Simulation summary

revTPSS predicts that ordered Zr0.5Ti1.5Ta [No. 123] has an E_f of 0.10 eV atom⁻¹. PET-MAD-S 1.6 (machine-learned potential) predicts that HfAu4Si [Cmmm] has an E_f of -0.16 eV atom⁻¹. PET-OMAD-S (machine-learned potential) gives ordered Be2Ge0.5Sn0.5 [No. 166] an E_f of 0.38 eV atom⁻¹. r2SCAN+rVV10 gives Th3S3H3IBr2 [No. 8] an E_f of -1.77 eV atom⁻¹. PET-OMat-S (machine-learned potential) predicts that HfTi2SSe5 [No. 156] (remark: doubtful: it includes the strain energy of another functional's geometry) has an E_f of -1.21 eV atom⁻¹. r2SCAN+SOC gives BaCa3ZnAg [No. 44] (remark: doubtful: it includes the strain energy of another functional's geometry) an E_f of -0.15 eV atom⁻¹. PET-OMat-S (machine-learned potential) gives Mn3HgS2Te2 [No. 156] (remark: not the ground state) an E_f of -0.23 eV atom⁻¹. HSE06 predicts that InAl2NAs2 [No. 71] has an E_f of -0.10 eV atom⁻¹. MACE-MPA-0 (machine-learned potential) predicts that Al4GaP3Se3 [No. 25] has an E_f of -0.69 eV atom⁻¹. HSE06 predicts that Na2TeCl2Br4 [I4/m] (remark: doubtful: it relaxed to a cell whose proportions differ from the given one's by over 8%) has an E_f of -1.02 eV atom⁻¹. rVV10 predicts that ScBi3Se6 [R3m] has an E_f of -0.68 eV atom⁻¹. PBEsol gives LiBaAs [P-6m2] an E_f of -0.96 eV atom⁻¹.